Computed values

the gas-phase reaction AuCl(PF3) → AuCl + PF3 / PBE0-D3(BJ) / R(Au-P_LG) in the reactant, LG = leaving group: 2.162 Å / total Wiberg-Mayer bond index to the leaving ligand: 0.73 / relaxed bond force constant k_relaxed for the bond that dissociates: 275 N/m / QTAIM charge of the leaving ligand in the reactant: 0.30 e / electronic bond dissociation energy without fragment relaxation: 238 kJ mol⁻¹